We ran rev-vdW-DF2 on the reaction Al(hfac)(CH3)* → Al(CH3)* + hfac* on Rh(111) (hfac: hexafluoroacetylacetonate) and found that its Al–O distance in the transition state, breaking bond is 2.91 Å, its ν‡ (magnitude of the imaginary frequency, fixed slab) is 80 cm-1, its net atomic Bader charges summed over the adsorbate in the transition state is 0.13 e and its change in forward activation energy on including zero-point energy is -0.05 eV.
When the dissociation step Al(C5H7O2)* → Al* + C5H7O2* (C5H7O2 = acetylacetonate) on Ru(0001) (acac: acetylacetonate) is calculated with rev-vdW-DF2 (remark: DFT didn't follow the whole path), the Al–O distance in the transition state, breaking bond is 2.92 Å, the ν‡ (magnitude of the imaginary frequency, fixed slab) is 62 cm-1, the net atomic Bader charges summed over the adsorbate in the transition state is -0.15 e and the change in forward activation energy on including zero-point energy is -0.03 eV.
We ran rev-vdW-DF2 on the reaction Al(N(CH3)2)(hfac)* → Al(N(CH3)2)* + hfac* on Al-terminated θ-CuAl2(001) (hfac: hexafluoroacetylacetonate) (remark: the barrier may be too low, as DFT didn't follow the whole path; the barrier may be far too high, as the path may not begin at the reactant's lowest pose) and found that its Al–O distance in the transition state, breaking bond is 2.64 Å, its ν‡ (magnitude of the imaginary frequency, fixed slab) is 82 cm-1, its net atomic Bader charges summed over the adsorbate in the transition state is -2.81 e and its change in forward activation energy on including zero-point energy is -0.05 eV.